Computed values

crystal; system; functional; magnetic moment summed over the atomic spheres of the TiO at 9.22 fs [Bohr magnetons]; magnetic moment summed over the atomic spheres of the TiO at 19.4 fs [Bohr magnetons]; magnetic moment summed over the atomic spheres of the TiO at 30.78 fs [Bohr magnetons]; magnetic moment summed over the atomic spheres of the TiO at 44.48 fs [Bohr magnetons]; magnetic moment summed over the atomic spheres of the TiO at 60.38 fs [Bohr magnetons]; magnetic moment summed over the atomic spheres of the TiO at 82.83 fs [Bohr magnetons]
initially bare TiN(100), then modified (N replaced by O: 1.4 per nm²); recoil ejection of TiO from the surface, kick along the outward normal to the group TiO as a whole with ligands that it shared with its neighbours, which has 4 Ti-N and 4 O-Ti bonds to the surface and whose Ti lies 0.20 Å below the highest atom, 0.71 nm² cell at 0 K, one trajectory after a recoil of 11.17 eV; r²SCAN molecular dynamics; 0.74; 1.07; 1.36; 1.21; 1.20; 1.38